With DFT-PBEsol, we obtain for Pd6Pt [C2/m] a calculated band gap of 0.00 eV.

With DFT-r2SCAN, we obtain for Ba2IrO4 [P2/m] a magnetic moment of 0.14 μB per atom.